With SevenNet-l3i5 (machine-learned potential), we obtain for Zr$_2$CAs [P6$_3$/mmc] a Hill shear modulus of 74.47 GPa, a modulus of elasticity (Hill average) of 191.9 GPa, a C11 of 240.5 GPa, a C12 of 99.85 GPa, a C13 of 116.6 GPa and a C33 of 213.3 GPa.
Calculations on Ga$_2$Ti$_2$La [I4/mmm] (lattice fixed to that of LaSc$_2$Ga$_2$) with DFT (r2SCAN) yield a density of electronic states g(E) within roughly 0.2 eV on either side of the Fermi level of 0.909 states/eV per atom, a spin polarization ratio near the Fermi energy of 10.73 %, a maximum spin magnetic moment on a single atom of 1.040 Bohr magnetons, a free-carrier plasma energy averaged over all directions of 3.273 eV, an intraband plasma frequency ω$_p$ (E ∥ ab) of 2.910 eV and a c-axis unscreened plasma energy of 3.899 eV.
Calculations on Ga$_8$TeSe$_7$ [P3m1] (ε_[11$\bar{2}$0] = +0.75%, uniaxial) with DFT (LDA) yield a calculated band gap of 0.42 eV.
Calculations on Zr$_3$Ag [I4/mmm] (lattice fixed to that of MgZr$_3$) with hybrid DFT (HSE06) (remark: without LO-TO splitting) yield a highest Γ-point phonon frequency of 174 1/cm.
With GFN1-xTB (tight binding), we obtain for InN (+3.6% [1$\bar{1}$00]/[11$\bar{2}$0] shear strain) an energy relative to the unstrained structure of 2.169 meV/atom and a tangential stress of 1.111 GPa.
Calculations on SnSr$_4$Te$_5$ [I4/mmm] (ε_[001] = -0.75%, uniaxial) with DFT (r2SCAN) (remark: doubtful) yield an average ε$_∞$ of 9.018 and a directionally averaged long-wavelength refractive index of 3.003.
Calculations on CuNiY [P$\bar{6}$m2] with hybrid DFT (HSE06) yield a calculated band gap of 0.00 eV.
Calculations on Sn$_3$Ge$_2$Si$_3$ [P3m1] with hybrid DFT (HSE06) yield a calculated band gap of 0.00 eV.